First-principles data

With PBE0-D3(BJ), we obtain for the gas-phase reaction ScCl2(OiPr) → ScCl2 + OiPr a Sc-O bond distance to the departing ligand in the reactant complex of 1.815 Å, a sum of Wiberg-Mayer bond orders to the leaving ligand of 1.08, an inverse compliance constant of the breaking bond of 413 N/m, a total Bader charge of the departing ligand in the reactant complex of -0.60 e and a De (frozen fragment geometries) of 496 kJ/mol.

Calculations on the gas-phase reaction Sc(OiPr)3 → Sc(OiPr)2 + OiPr with PBE0-D3(BJ) yield a Sc-O bond distance to the departing ligand in the reactant complex of 1.874 Å, a sum of Wiberg-Mayer bond orders to the leaving ligand of 0.89, an inverse compliance constant of the breaking bond of 338 N/m, a total Bader charge of the departing ligand in the reactant complex of -0.70 e and a De (frozen fragment geometries) of 477 kJ/mol.

Calculations on the gas-phase reaction ScCp2(OSiMe3) → ScCp2 + OSiMe3 with PBE0-D3(BJ) yield a Sc-O bond distance to the departing ligand in the reactant complex of 1.903 Å, a sum of Wiberg-Mayer bond orders to the leaving ligand of 0.85, an inverse compliance constant of the breaking bond of 280 N/m, a total Bader charge of the departing ligand in the reactant complex of -0.71 e and a De (frozen fragment geometries) of 540 kJ/mol.

With PBE0-D3(BJ), we obtain for the gas-phase reaction Sc(dmae)3 → Sc(dmae)2 + dmae (dmae: 2-dimethylaminoethoxo) a Sc-O bond distance to the departing ligand in the reactant complex of 1.968 Å, a Sc-N bond distance to the departing ligand in the reactant complex of 2.623 Å, a sum of Wiberg-Mayer bond orders to the leaving ligand of 0.88, a total Bader charge of the departing ligand in the reactant complex of -0.71 e and a De (frozen fragment geometries) of 560 kJ/mol.